[HSE06 ΔSCF on r2SCAN+rVV10 geometries] bare Ge(100), with buckled dimers (p(2×2)), surface Ge atom (bonded to 3 Ge, and to N of the adsorbate; 0.4 Å below the adsorbate-free surface's top heavy atom) beside the adsorbed product of the step ZrCp(NMe2)3 → Zr(C5H5)(NMe2)2* + NMe2*, coverage 0.78 per nm² (remark: its lab check passed, but had no case like this; a 3p hole stands in for the 3d one; the product may have lower forms): Ge 3d5/2 core ionization energy (relative to the vacuum level of the surface with no adsorbate, calibrated using one experimental peak) = 33.81 eV, ΔBE(Ge 3d5/2) vs. the substrate peak = -0.01 eV